| compound | case | theory | remark | change in adsorbate binding energy from the clean surface (positive = weakened, negative = strengthened) [eV] |
|---|---|---|---|---|
| H2 adsorbed on Ru(0001) precovered with 11.8 O per nm² | 1.02 nm² cell | RPBE//rev-vdW-DF2 | the same calculation in rev-vdW-DF2 missed its lab check on clean surfaces; a stray imaginary mode, so a lower structure may lie near; it may split as it lands; it binds differently on the clean surface | 0.31 |
| MoCl adsorbed on Mo(321) with an Si precoverage of 16.2 nm⁻² | 1.11 nm² cell | rev-vdW-DF2 | this method missed its lab check on clean surfaces; an adsorbed state may be short-lived | 0.59 |